DFT results

formula	space group	case	theory	remark	result
A15 Nb3Al	Pm-3n, #223	cadmium replacing aluminum, 6.25% Cd doping	DFT (PBEsol)	-	density of electronic states g(E) within roughly 0.4 eV on either side of the Fermi level 1.236 states/eV per atom
Mg2La3Pt2AuIn	Amm2	-	DFT (PBEsol)	-	formation energy from the elements -0.8 eV atom⁻¹
Hf4RhPd	Cmmm, #65	-	r2SCAN+SOC	-	density of electronic states g(E) within roughly 0.2 eV on either side of the Fermi level 0.597 states/eV per atom
Rh3Sn4	R-3m	(11-20) surface, 10.2 Å film	HSE06 hybrid DFT	doubtful: it includes the strain energy of another functional's geometry	specific surface energy 1.2 J m-2